Crystal & Space group & System & Theory & Result \\
\hline
wolframite-type TaScO4 & - & - & GGA-PBE & theoretical band gap 4.0 eV \\
SnSi2Ge3 & P3m1 & (11-20) surface, 6.1 Å film, hydrogen-capped & GGA-PBEsol & IP 4.7 eV \\